Computed values

Within r²SCAN, a Zn atom (bonded to 4 O; 2.71 Å from the defect) at interstitial H (charge +1; as a hydroxyl; nearest metals Zn at 2.4 Å, In at 2.5 Å, Zn at 2.6 Å, In at 2.7 Å and Zn at 2.7 Å) in amorphous In-Zn-O with In:Zn = 1:1 (remark: such values missed their lab check; a learned potential made the glass; includes a lasting rearrangement of the glass) is found to have a ⁶⁷Zn quadrupole coupling C_Q (eQV_zz/h) of -17.5 MHz and an EFG asymmetry parameter η of 0.42.

Within r²SCAN, a Zn atom (bonded to 5 O; 2.96 Å from the defect) at interstitial H (charge -1; as a hydroxyl; nearest metals Zn at 2.4 Å, In at 2.4 Å, In at 2.8 Å, Zn at 3.0 Å and In at 3.0 Å) in amorphous In-Zn oxide (In:Zn = 1:2) (remark: such values missed their lab check; a learned potential made the glass; it may ionize in a larger cell; metals trap two of the electrons, and in HSE06 such forms are almost never as stable as charge +1) is found to have a ⁶⁷Zn quadrupole coupling C_Q (eQV_zz/h) of 11.7 MHz and an EFG asymmetry parameter η of 0.41.

A Zn atom (bonded to 3 O and 1 H; to 4 O without the defect; 1.71 Å from the defect) at an O vacancy holding one H (charge +1; as H on metal; the missing O was bonded to 1 Ga and 3 Zn; nearest metals Ga at 1.8 Å, Zn at 1.9 Å, Zn at 2.4 Å, Zn at 3.0 Å and Zn at 3.2 Å) in amorphous Ga-Zn-O with Ga:Zn = 1:2 was studied in LAK on r2SCAN geometries (remark: such values missed their lab check; a learned potential made the glass), where its ⁶⁷Zn quadrupole coupling C_Q (eQV_zz/h) equals -31.8 MHz.

Within HSE06 on r2SCAN geometries, a Zn atom (bonded to 4 O; 3.07 Å from the defect) at interstitial H (charge -1; as H on metal; nearest metals Zn at 1.7 Å, Zn at 1.7 Å, Zn at 2.4 Å, Zn at 3.1 Å and In at 3.1 Å) in amorphous indium gallium zinc oxide with an atomic ratio of In:Ga:Zn = 1:3:2 (remark: such values missed their lab check; a learned potential made the glass; usually not the lowest form at this charge) is found to have a ⁶⁷Zn quadrupole coupling C_Q (eQV_zz/h) of 20.5 MHz.

Within r²SCAN, a Zn atom (bonded to 4 O; 3.31 Å from the defect) at an O vacancy holding two H (charge 0; as two H on metals; the missing O was bonded to 1 Ga and 2 Zn; nearest metals Zn at 1.8 Å, Zn at 1.9 Å, Ga at 2.4 Å, Zn at 3.3 Å and Ga at 3.3 Å) in amorphous indium gallium zinc oxide with an atomic ratio of In:Ga:Zn = 1:1:4 (remark: such values missed their lab check; a learned potential made the glass) is found to have a ⁶⁷Zn quadrupole coupling C_Q (eQV_zz/h) of 16.4 MHz and an EFG asymmetry parameter η of 0.79.

A Zn atom (bonded to 4 O; 2.71 Å from the defect) at interstitial H (charge -1; as a hydroxyl; nearest metals Ga at 2.3 Å, Ga at 2.4 Å, Ga at 2.7 Å, Zn at 2.7 Å and Zn at 2.7 Å) in a-InGaZnO₄ was studied in LAK on r2SCAN geometries (remark: such values missed their lab check; a learned potential made the glass; the structure isn't a minimum in HSE06; it may ionize in a larger cell; metals trap two of the electrons, and in HSE06 such forms are almost never as stable as charge +1; includes a lasting rearrangement of the glass), where its ⁶⁷Zn quadrupole coupling C_Q (eQV_zz/h) equals 27.6 MHz.

Within LAK on r2SCAN geometries, a Zn atom (bonded to 5 O; to 4 O without the defect; 2.61 Å from the defect) at interstitial H (charge +1; as a hydroxyl; nearest metals Zn at 2.6 Å, Ga at 2.7 Å, Zn at 2.8 Å, Zn at 2.8 Å and In at 2.9 Å) in amorphous indium gallium zinc oxide with an atomic ratio of In:Ga:Zn = 5:1:6 (remark: such values missed their lab check; a learned potential made the glass) is found to have a ⁶⁷Zn quadrupole coupling C_Q (eQV_zz/h) of -27.2 MHz.

A Zn atom (with a share of the trapped electrons; neighbours O at 2.02, 2.05 and 2.07 Å; nearest metal Zn at 2.51 Å; 5.13 Å from the defect) at interstitial H (charge -1; as a hydroxyl; nearest metals Zn at 2.5 Å, Zn at 2.6 Å, Zn at 2.7 Å, Ga at 2.8 Å and Ga at 2.8 Å) in amorphous In-Ga-Zn oxide (In:Ga:Zn = 1:3:6) was studied in LAK on r2SCAN geometries (remark: such values missed their lab check; a learned potential made the glass; metals trap two of the electrons, and in HSE06 such forms are almost never as stable as charge +1), where its ⁶⁷Zn quadrupole coupling C_Q (eQV_zz/h) equals 18.2 MHz and its EFG asymmetry parameter η equals 0.61.

A Zn atom (bonded to 4 O; 3.73 Å from the defect) at an O vacancy holding one H (charge -1; as H on metal; the missing O was bonded to 4 Zn; nearest metals Zn at 1.8 Å, Zn at 1.9 Å, Zn at 2.1 Å, Zn at 2.7 Å and Zn at 3.1 Å) in amorphous In-Zn-O with In:Zn = 1:5 was studied in r²SCAN (remark: such values missed their lab check; a learned potential made the glass; it may ionize in a larger cell; metals trap two of the electrons, and in HSE06 such forms are almost never as stable as charge +1), where its ⁶⁷Zn quadrupole coupling C_Q (eQV_zz/h) equals 12.5 MHz and its EFG asymmetry parameter η equals 0.62.

A Zn atom (bonded to 5 O; 3.08 Å from the defect) at an O vacancy holding one H (charge +1; as H on metal; the missing O was bonded to 3 In and 1 Zn; nearest metals In at 2.1 Å, In at 2.3 Å, Zn at 2.4 Å, In at 2.7 Å and Zn at 3.1 Å) in amorphous indium gallium zinc oxide with an atomic ratio of In:Ga:Zn = 4:2:3 was studied in HSE06 on r2SCAN geometries (remark: such values missed their lab check; a learned potential made the glass; the sign means little, as η is near 1), where its ⁶⁷Zn quadrupole coupling C_Q (eQV_zz/h) equals -12.4 MHz.

A Zn atom (bonded to 4 O; to 3 O without the defect; 2.54 Å from the defect) at interstitial H (charge -1; as a hydroxyl; nearest metals Zn at 2.3 Å, In at 2.5 Å, Zn at 2.5 Å, In at 2.6 Å and Ga at 2.7 Å) in amorphous In-Ga-Zn oxide (In:Ga:Zn = 2:1:2) was studied in HSE06 on r2SCAN geometries (remark: such values missed their lab check; a learned potential made the glass; it may ionize in a larger cell; metals trap two of the electrons, and in HSE06 such forms are almost never as stable as charge +1; includes a lasting rearrangement of the glass), where its ⁶⁷Zn quadrupole coupling C_Q (eQV_zz/h) equals 19.9 MHz.

A Zn atom (bonded to 4 O at 1.97 to 2.10 Å) in amorphous Ga-Zn-O with Ga:Zn = 5:1 (pristine structure from quench run 2) was studied in r²SCAN (remark: such values missed their lab check; a learned potential made the glass), where its ⁶⁷Zn quadrupole coupling C_Q (eQV_zz/h) equals 16.6 MHz and its EFG asymmetry parameter η equals 0.18.

A Zn atom (bonded to 4 O at 1.87 to 2.10 Å) in amorphous Ga-Zn-O with Ga:Zn = 1:1 (pristine structure from quench run 2) was studied in HSE06 on r2SCAN geometries (remark: such values missed their lab check; a learned potential made the glass), where its ⁶⁷Zn quadrupole coupling C_Q (eQV_zz/h) equals -32.2 MHz.

A Zn atom (bonded to 4 O; 2.16 Å from the defect) at interstitial H (charge -1; as a hydroxyl; nearest metals Zn at 2.2 Å, Zn at 2.3 Å, In at 2.5 Å, In at 2.6 Å and In at 2.6 Å) in amorphous In-Zn oxide (In:Zn = 1:3) was studied in LAK on r2SCAN geometries (remark: such values missed their lab check; a learned potential made the glass; it may ionize in a larger cell; metals trap two of the electrons, and in HSE06 such forms are almost never as stable as charge +1; includes a lasting rearrangement of the glass), where its ⁶⁷Zn quadrupole coupling C_Q (eQV_zz/h) equals 18.1 MHz.

Within r²SCAN, a Zn atom (bonded to 4 O; 2.45 Å from the defect) at interstitial H (charge -1; as a hydroxyl; nearest metals Zn at 2.3 Å, Zn at 2.5 Å, In at 2.8 Å, In at 2.8 Å and Zn at 2.9 Å) in amorphous indium gallium zinc oxide with an atomic ratio of In:Ga:Zn = 3:1:2 (remark: such values missed their lab check; a learned potential made the glass; it may ionize in a larger cell; metals trap two of the electrons, and in HSE06 such forms are almost never as stable as charge +1) is found to have a ⁶⁷Zn quadrupole coupling C_Q (eQV_zz/h) of -23.4 MHz and an EFG asymmetry parameter η of 0.81.

Within LAK on r2SCAN geometries, a Zn atom (neighbours O at 1.91, 1.93, 1.98 and 2.03 Å; nearest metal In at 3.05 Å; 2.22 Å from the defect) at interstitial H (charge +1; as a hydroxyl; nearest metals Zn at 2.2 Å, In at 2.6 Å, In at 2.7 Å, In at 2.8 Å and In at 2.9 Å) in amorphous indium gallium zinc oxide with an atomic ratio of In:Ga:Zn = 10:1:1 (remark: such values missed their lab check; a learned potential made the glass; the sign means little, as η is near 1) is found to have a ⁶⁷Zn quadrupole coupling C_Q (eQV_zz/h) of -25.3 MHz and an EFG asymmetry parameter η of 0.95.

A Zn atom (bonded to 4 O; to 5 O without the defect; 2.49 Å from the defect) at an O vacancy (charge +2; the missing O was bonded to 1 In, 1 Ga and 2 Zn; nearest metals In at 2.3 Å, Zn at 2.4 Å, Zn at 2.5 Å, Ga at 3.1 Å and Zn at 3.2 Å) in amorphous In-Ga-Zn oxide (In:Ga:Zn = 4:1:1) was studied in LAK on r2SCAN geometries (remark: such values missed their lab check; a learned potential made the glass; includes a lasting rearrangement of the glass), where its ⁶⁷Zn quadrupole coupling C_Q (eQV_zz/h) equals -18.6 MHz.

A Zn atom (bonded to 4 O; 2.32 Å from the defect) at interstitial H (charge -1; as a hydroxyl; nearest metals Zn at 2.3 Å, Zn at 2.5 Å, Zn at 2.6 Å, In at 2.9 Å and Zn at 2.9 Å) in amorphous In-Ga-Zn oxide (In:Ga:Zn = 1:1:2) was studied in HSE06 on r2SCAN geometries (remark: such values missed their lab check; a learned potential made the glass; it may ionize in a larger cell; metals trap two of the electrons, and in HSE06 such forms are almost never as stable as charge +1; includes a lasting rearrangement of the glass), where its ⁶⁷Zn quadrupole coupling C_Q (eQV_zz/h) equals -24.2 MHz.

A Zn atom (neighbours O at 1.91, 1.92, 1.94 and 2.04 Å; nearest metal Zn at 2.86 Å; 2.08 Å from the defect) at an O vacancy (charge +2; the missing O was bonded to 3 In and 1 Zn; nearest metals Zn at 2.1 Å, In at 2.2 Å, In at 2.8 Å, In at 2.9 Å and Ga at 3.1 Å) in amorphous In-Ga-Zn oxide (In:Ga:Zn = 2:1:1) was studied in r²SCAN (remark: such values missed their lab check; a learned potential made the glass; includes a lasting rearrangement of the glass), where its ⁶⁷Zn quadrupole coupling C_Q (eQV_zz/h) equals 26.6 MHz and its EFG asymmetry parameter η equals 0.79.

A Zn atom (bonded to 4 O at 1.92 to 2.01 Å) in amorphous indium gallium zinc oxide with an atomic ratio of In:Ga:Zn = 2:2:1 (pristine structure from quench run 7) was studied in LAK on r2SCAN geometries (remark: such values missed their lab check; a learned potential made the glass; the sign means little, as η is near 1), where its ⁶⁷Zn quadrupole coupling C_Q (eQV_zz/h) equals -20.0 MHz.

Within LAK on r2SCAN geometries, a Zn atom (bonded to 4 O; to 5 O without the defect; 4.00 Å from the defect) at interstitial H (charge -1; as H on metal; nearest metals Zn at 1.6 Å, Zn at 1.7 Å, Zn at 3.2 Å, Zn at 3.2 Å and Zn at 3.2 Å) in amorphous Ga-Zn oxide (Ga:Zn = 1:5) (remark: such values missed their lab check; a learned potential made the glass; usually not the lowest form at this charge; the sign means little, as η is near 1) is found to have a ⁶⁷Zn quadrupole coupling C_Q (eQV_zz/h) of -41.8 MHz.

Within r2SCAN with semicore states, a Zn atom (bonded to 4 O at 1.90 to 2.13 Å) in amorphous indium gallium zinc oxide with an atomic ratio of In:Ga:Zn = 3:1:1 (pristine structure from quench run 3) (remark: such values missed their lab check; a learned potential made the glass; the sign means little, as η is near 1) is found to have a ⁶⁷Zn quadrupole coupling C_Q (eQV_zz/h) of 34.6 MHz.